Calculated properties

amorphous In-Ga-Zn oxide (In:Ga:Zn = 3:1:2), Zn atom (bonded to 4 O; 3.31 Å from the defect) at interstitial H (charge -1; as a hydroxyl; nearest metals Ga at 2.4 Å, In at 2.6 Å, In at 2.7 Å, Zn at 3.3 Å and In at 3.6 Å)
functional: DFT-r2SCAN
remark: such values missed their lab check; a learned potential made the glass; it may ionize in a larger cell; metals trap two of the electrons, and in HSE06 such forms are almost never as stable as charge +1
⁶⁷Zn NQCC (C_Q): -29.7 MHz
electric-field-gradient (EFG) asymmetry η: 0.76

gaseous MnO(OH), name: hydroxooxomanganese
functional: binary-encounter-Bethe (BEB) theory on Hartree-Fock orbitals with an ωB97M-V threshold
remark: not checked against measurements; its ionization threshold is unsure; Hartree-Fock's electronic state may differ from DFT's; spin-contaminated
total electron ionization cross section at 10 eV: 0.000389 Å²
total electron ionization cross section at 12 eV: 0.0758 Å²
total electron ionization cross section at 15 eV: 0.545 Å²
total electron ionization cross section at 20 eV: 1.68 Å²
total electron ionization cross section at 30 eV: 3.51 Å²
total electron ionization cross section at 50 eV: 5.31 Å²

ZrSi2 in Cmcm, Si vacancy
functional: DFT-r2SCAN
remark: not checked against measurements
activation volume of migration along the c axis: 0.7 Å³
attempt frequency ν* along the c axis (Vineyard): 3.9 THz
magnitude of the imaginary frequency at the saddle point along c: 4.0 THz

clean Co(0001), reaction Mo(NMe2)4 → C8H23MoN4* + H* (by C-H scission; Mo(NMe2)4 = tetrakis(dimethylamido)molybdenum), 0.84 nm² cell
functional: RPBE//r2SCAN+rVV10
remark: r2SCAN+rVV10 missed its lab check on barriers; crowded by its periodic images
activation energy from the adsorbed state: 0.65 eV
ΔE<sub>TS</sub> (vs. separated reactants): 1.43 eV